Simulation summary

With harmonic transition-state theory on r²SCAN+rVV10//rev-vdW-DF2, we obtain for CH₃CH(CH₃)OH* → CH₃CH(CH₃)O* + H* on Ru(0001) already carrying 9.8 × 10¹⁴ CO/cm² (surface cell area 1.02 nm²) (remark: the same calculation in rev-vdW-DF2 missed its lab check on clean surfaces' barriers; the barrier may be too high, as the path starts above the reactants' lowest state; any barrier to entering the layer is left out; may be too fast, as any rise to the separated fragments isn't counted) a log₁₀ of the reaction probability per gas-surface collision at 300 °C, without blocking by the layer of -2.2.